| Formula | Space group | Case | Method | Remark | Result |
|---|---|---|---|---|---|
| GeS | P6$_3$mc, #186 | isolated sheet, 3 layers | rVV10 | - | nearest-neighbor distance averaged over all atoms 2.456 Å; thickness between the outermost atoms 10.22 Å; average interlayer spacing 4.433 Å |
| YFe$_6$Ga$_6$ | Immm, #71 | neutral Y on the Fe site (site 1 of 2), 26-atom cell, from the pure elements | HSE06 | doubtful: it includes the strain energy of another functional's geometry | E$_{form}$ 3.43 eV |
| La2Ni2GeSi | P4mm | Zn substituting for Si, 1 in 4 | BEEF-vdW | - | DOS near E$_F$ (about ±0.4 eV) 0.886 states/eV per atom |
| Y$_2$Rh$_3$Ge | R$\bar{3}$m, #166 | substitutional La on the Y site, 1 in 8 | LDA | - | DOS near E$_F$ (about ±0.4 eV) 0.531 states/eV per atom |
| Ni$_3$Sb$_2$As$_2$(010) surface | P2$_1$/c, #14 | 15.9 Å film | BLYP | - | computed band gap E$_g$ 0.00 eV |
| Ta$_3$W$_3$Al$_2$ | R32, #155 | - | r2SCAN | - | DOS near E$_F$ (about ±0.4 eV) 0.836 states/eV per atom |
| cubic Cu$_3$N | - | substitutional vanadium on the Cu site, 1 in 24 | PBEsol | - | substitution energy E$_{sub}$ 0.32 eV |
| Tl$_2$ZnSnSe$_4$(100) surface | I$\bar{4}$2m, #121 | 4.0 Å film | HSE06 | - | valence band maximum below the vacuum level 6.00 eV |
| L11 PtCu | R$\bar{3}$m, #166 | substitutional Al on the Cu site, 1 in 16 | HSE06 | - | DOS near E$_F$ (about ±0.4 eV) 0.346 states/eV per atom |
| InRhO$_3$ perovskite(100) surface | - | 10.8 Å film | HISS | - | E$_{vac}$ − E$_{CBM}$ 3.98 eV |
| SrPtAs | P$\bar{6}$m2, #187 | - | MACE-MPA-0 (machine-learned potential) | - | E$_f$ -1.03 eV atom⁻¹ |
| MgZn$_2$Se$_2$Te(100) surface | Imm2, #44 | 4.1 Å film | HISS | - | computed band gap E$_g$ 3.93 eV |